At the r2SCAN+rVV10 level, a surface Si atom (bonded to Si and 2 Ge, and to C of the adsorbate; 1.5 Å below the adsorbate-free surface's top heavy atom) beside reacted AlMe3 (split into C2H7AlO (with OH from the slab, with no bond to the surface) and CH3 (on Si)) on Si$_{0.5}$Ge$_{0.5}$(100) with Si–OH and Ge–H on every dimer, alternating sides along the dimer row (θ = 0.82 nm⁻²) (remark: one random arrangement of the alloy; other products may be lower) shows a length of the Si–Si bond of 2.35 Å, a minimum Si–Ge bond length of 2.39 Å, a longest Si–Ge bond of 2.45 Å and a d(Si–C_ads) of 1.89 Å.